DFT results

An Al interstitial (Al$_\text{i}$) in germanium (Ge) (charge +1, no free-carrier scattering) was studied in PBEsol (partly with r²SCAN force constants) + T-matrix and Boltzmann transport (remark: the same calculation in r2SCAN missed its lab check on dopants that give free carriers; from a small supercell, whose images affect the defect strongly; the host's gap nearly or wholly closes in this functional), where its concentration of defects at which the phonon thermal conductivity at room temperature falls by 10% equals 1.9e+19 per cm³ and its concentration of defects at which the phonon thermal conductivity at room temperature falls by 50% equals 3.7e+20 per cm³.
Within optB88-vdW//rev-vdW-DF2, the elementary step SiHBr* + * → SiBr* + H* on tetragonal MoSi$_{2}$(112) with Si termination (remark: the same calculation in rev-vdW-DF2 missed its lab check; the barrier may be too low, as DFT didn't follow the whole path) is found to have an activation barrier relative to the adsorbed reactant of 0.64 eV.
The reaction N-H* + HfCl4 → N-HfCl3* + HCl at a full inhibitor layer of butanoic acid (bound by nPrCOOH + NH2* → C4H7O2* + NH3; 4.3 per nm²) on amorphous Si$_{3}$N$_{4}$ with 4.3 NH$_{2}$ and 4.3 NH per 100 Å² of surface (1.16 nm² cell, gas at 10 Pa) was studied in transition-state theory on optB88-vdW//r²SCAN+rVV10 (remark: not checked against measurements; from a constrained structure, not a true saddle; its edge-sharing tetrahedra may be unusually reactive; one patch of a glass that a learned potential made; the slab has a lower form; the true top may be higher; with estimated vibrations), where its log10 of the net rate per site in s⁻¹ at 150 °C, ignoring competing reactions equals -4.7, its log10 of the net rate per site in s⁻¹ at 250 °C, ignoring competing reactions equals -4.1 and its log10 of the net rate per site in s⁻¹ at 350 °C, ignoring competing reactions equals -3.7.
Within B3LYP-D4/C-PCM with no outer waters, the [Cu(HO$_{2}$)(H$_{2}$O)$_{4}$]⁺ cation in water (square pyramidal, doublet, ligand bound by 1 O, protonated at O; ligand, in any protonation state: peroxide) is found to have a bond length between Cu and the ligand O atom of 1.911 Å, a d$_{min}$(Cu–OH2) of 2.041 Å and a length of the longest copper–water bond of 2.269 Å.
the third transition state (TS3) in the mechanism by which H$_{3}$PO$_{4}$ breaks the Si–N bond of Si(NH$_{2}$)$_{3}$-NHSi(CH$_{3}$)$_{3}$ (a cluster representing SiCN) in water (3 further explicit waters, etchant at 1 mol/L, associative path; at this point: H transfer) was studied in B3LYP-D4/C-PCM, where its d(Si–N) for the bond to the leaving group equals 1.983 Å and its imaginary-mode frequency ν$_{i}$ (magnitude) equals 666 cm⁻¹.
Within PBEsol on r²SCAN+rVV10 geometries, perovskite (SrTiO$_{3}$)_8 containing 1 Ti-site Al and 1 O-site F (lowest arrangement found, stress-free, space group P1, pseudocubic axes a ≤ b ≤ c) (remark: not checked against measurements; its symmetry isn't settled) is found to have an average fluorine Born charge along a of -1.42 e, an average Born dynamical charge of F along b of -1.42 e and a mean Z*$_{cc}$(F) of -2.12 e.
The recoil ejection of H from the surface of Si(100)-(2×1), with one NH2 and one H on each dimer, and every NH2 on the same side of the row (kick along the outward normal to the H atom, which has 1 H-N bond to the surface and is outermost, 1.18 nm² cell at 0 K, one trajectory after a recoil of 5.447 eV) was studied in r²SCAN molecular dynamics, where its potential energy change at 1.76 fs equals 1.63 eV, its potential energy change at 4.1 fs equals 3.70 eV, its potential energy change at 8.45 fs equals 4.61 eV, its potential energy change at 14.72 fs equals 4.67 eV and its potential energy change at 21.06 fs equals 4.63 eV.
A kink in the [1-11]-oriented step on the (110) surface of molybdenum (Mo) in #229 (unreconstructed, from the vicinal (17 14 -5) and (15 10 -3) surfaces with kinks 11.7 and 9.9 Å apart and terraces 9.1 and 8.7 Å wide, mean of its two sorts of kink) was studied in RPBE on rescaled PBEsol geometries (remark: the same calculation in r2SCAN+rVV10 missed its lab check), where its formation energy per kink equals 271 meV, its estimated mean separation of thermally excited kinks (25 °C, independent-kink approximation) equals 5200 nm, its estimated mean separation of thermally excited kinks (200 °C, independent-kink approximation) equals 100 nm and its estimated mean separation of thermally excited kinks (400 °C, independent-kink approximation) equals 15 nm.
An O atom (neighbours Zn at 1.91 Å (which has 4 O), Zn at 1.98 Å (3 O), In at 2.11 Å (6 O)) in amorphous phase of In-Ga-Zn-O with 2:2:1 cation stoichiometry (defect-free, quenched sample 3) was studied in HSE06 ΔSCF on r²SCAN geometries (remark: not checked against measurements; a learned potential made the glass), where its O 1s core-level shift (CLS) from the mean O binding energy in the pristine film equals -0.74 eV.
Within TASK on r²SCAN geometries, heavily doped SiGe (F-43m) with 3.12% substitution of Si by Sb ([Sb] = 7.3×10²⁰ cm⁻³) (ordered alloy, periodic array of neutral dopants, at the undoped r2SCAN lattice, no spin-orbit coupling) (remark: not checked against measurements) is found to have a L-valley energy relative to the conduction band minimum in the undoped host of 0.541 eV and a change from undoped to doped in the band-edge-referenced energy of the L conduction valley of 0.003 eV.
a rearranged configuration of clean monoclinic HfO$_{2}$(001) after HF adsorption at 5.7 molecules/nm² (1.05 nm² cell) was studied in RPBE//r²SCAN+rVV10 (remark: a rebuilt layer, which a real surface needn't reach), where its modification-induced vacuum level shift, measured against the potential deep inside the slab equals -0.32 eV.
The reaction Cl* + H* → HCl(g) (recombinative desorption; both atoms leave one Si atom) with both atoms from the first of two neighbouring top atoms that aren't dimerised (SiH-Cl and SiH-H) on Ge(001)-(2×1) with first-layer atoms of Si and all other surface sites capped by H (2.56 nm² cell) was studied in rev-vdW-DF2//r²SCAN+rVV10 (remark: not checked against measurements), where its E$_{rxn}$ to fully separated products equals 2.24 eV, its reaction energy to the adsorbed products, before desorption equals 2.00 eV and its E$_{des}$ of the gaseous product equals 0.24 eV.
Within B2GP-PLYP-D3(BJ)//ωB97X-D3(BJ), the gas-phase ion-pair formation e⁻ + i-C4H10 → iBu⁺ (rearranged) + H⁻ + e⁻ (parent molecule: isobutane) (remark: not checked against measurements) is found to have a 0 K thermochemical limit for the reaction of 10.18 eV.
An In atom (bonded to 5 O; to 4 O without the defect; 3.06 Å from the defect) at an O vacancy holding two H (charge +2; as one H on metal and a hydroxyl; the missing O was bonded to 4 In; nearest metals In at 1.9 Å, In at 2.2 Å, In at 2.3 Å, In at 2.3 Å and Zn at 3.5 Å) in amorphous InZnO_x (In/Zn = 1/1) was studied in HSE06 on r²SCAN geometries (remark: such values missed their lab check, which had only other elements; a learned potential made the glass), where its indium-115 quadrupolar coupling C_Q equals 262 MHz.
The reaction H(g) + CH3* → CH2* + H2(g) (abstraction by a radical) at a surface Si atom at a step's edge on otherwise H-covered 4H-SiC(000-1) with bilayer steps (a neighbouring Si bears H, 2.62 nm² cell) was studied in ωB97M-V//r²SCAN+rVV10 with a CCSD(T) cluster correction (remark: r2SCAN+rVV10 missed its lab check on barriers; a barrierless path may exist), where its surface reaction barrier from the adsorbed reactant, E$_{act}$ equals 0.37 eV, its transition state energy with respect to the isolated reactants equals 0.39 eV, its E$_{a}$,rev (from adsorbed products) equals 0.63 eV and its overall energy barrier including desorption (largest rise from any state to a later one) equals 0.39 eV.
Within r²SCAN, an O atom (neighbours Ga at 1.89 Å (which has 4 O), Ga at 2.05 Å (5 O), In at 2.32 Å (5 O), In at 2.35 Å (5 O); 2.8 Å from the defect) at an O vacancy (charge 0; the missing O was bonded to 3 In and 1 Zn; nearest metals Zn at 1.6 Å, In at 1.6 Å, In at 2.3 Å, In at 2.5 Å and Ga at 3.6 Å) in amorphous form of InGaZnO$_{4}$ (remark: not checked against measurements; a learned potential made the glass; with the core hole its sign may differ) is found to have an O 1s binding energy shift without final-state effects, relative to the O average in the defect-free film of 0.44 eV and an O 1s binding energy shift without final-state effects, relative to the same atom in the absence of the defect of 0.30 eV.
hafnium disilicide (HfSi$_{2}$) in #63 was studied in RPBE + defect scattering theory (remark: not checked against measurements; may not be converged with the cell's size), where its vacancy resistivity per at.% of Hf in excess of stoichiometry, dilute limit, for vacant 4c Si Wyckoff sites with closest neighbor Si at 2.39 Å equals 85.2 μΩ cm.
the B(OH)⁺ + OH⁻ channel in the electron-impact ion-pair dissociation of gas-phase B(OH)$_{2}$ was studied in B2GP-PLYP-D3(BJ)//ωB97X-D3(BJ) (remark: not checked against measurements), where its 0 K thermochemical limit for the reaction equals 12.04 eV.
Within B3LYP-D4/C-PCM with 12 explicit outer waters, [TaF$_{2}$(OH)$_{4}$]− in water (octahedral, singlet) is found to have an average bond distance r(Ta–F) of 1.974 Å, an average Ta–O distance to the hydroxo ligands of 1.984 Å, a number of hydrogen bonds accepted from the solute by outer-shell water molecules of 3 and a count of accepted hydrogen bonds from outer-sphere water of 6.
Within r²SCAN+rVV10, B-doped wurtzite Al$_{0.75}$Sc$_{0.25}$N with B on 8.33% of cation sites ((0001) film at -3% biaxial strain, one quasi-random Al32Sc12B4N48 cell) (remark: not checked against measurements) is found to have an a lattice parameter of 3.110 Å and a unit-cell edge c of 5.095 Å.
The reaction WF6 → WF5* + F* on Ru(0001) (clean surface) (1.01 nm² cell, gas at 10 Pa) was studied in transition-state theory on optB88-vdW//r²SCAN+rVV10 (remark: r2SCAN+rVV10 missed its lab check on sticking probabilities; a higher saddle may lie on the way; the product can fall back, so it assumes a further step that takes 1 s), where its log10 of the net rate per site in s⁻¹ at 150 °C, ignoring competing reactions equals -1.4, its log10 of the net rate per site in s⁻¹ at 250 °C, ignoring competing reactions equals -3.6, its log10 of the net rate per site in s⁻¹ at 350 °C, ignoring competing reactions equals -5.0 and its log10 of the net rate per site in s⁻¹ at 450 °C, ignoring competing reactions equals -6.0.
Within CCSD(T)//PBE0-D3(BJ), the gas-phase reaction SnH3(OH) → SnH2 + H2O (remark: not checked against measurements) is found to have a reaction enthalpy at 298 K of 84.1 kJ mol⁻¹.
The reaction N-H* + Si2Cl6 → N-Si(SiCl3)Cl2* + HCl (first ligand exchange; SiCl3 = trichlorosilyl) on α-cristobalite SiO2(101) with 4.9 NH2 per nm² (1.63 nm² cell) was studied in transition-state theory on ωB97M-V//r²SCAN+rVV10 with a CCSD(T) cluster correction (remark: r2SCAN+rVV10 missed its lab check on barriers; a higher saddle may lie on the way; the products lie above the transition state; the surface is metastable, as it has a lower form), where its base-10 logarithm of the per-site rate (s⁻¹, per free site) of barrier crossing from the gas at 1 Torr and 100 °C equals 4.0, its base-10 logarithm of the per-site rate (s⁻¹, per free site) of barrier crossing from the gas at 1 Torr and 200 °C equals 2.8, its base-10 logarithm of the per-site rate (s⁻¹, per free site) of barrier crossing from the gas at 1 Torr and 300 °C equals 2.1, its base-10 logarithm of the per-site rate (s⁻¹, per free site) of barrier crossing from the gas at 1 Torr and 400 °C equals 1.6, its log10(k/s⁻¹) from the adsorbed state at 100 °C equals 7.2 and its log10(k/s⁻¹) from the adsorbed state at 200 °C equals 8.4.
Within r²SCAN, an O atom (bonded to 1 In, 2 Ga and 1 Zn; 3.22 Å from the defect) at interstitial H (charge -1; as H on metal; nearest metals Zn at 1.9 Å, In at 1.9 Å, Ga at 2.6 Å, In at 2.8 Å and Zn at 2.8 Å) in amorphous In-Ga-Zn oxide (In:Ga:Zn = 1:3:2) (remark: such values missed their lab check; a learned potential made the glass; usually not the lowest form at this charge; includes a lasting rearrangement of the glass) is found to have a ¹⁷O C_Q of -1.97 MHz and an electric field gradient asymmetry parameter of 0.14.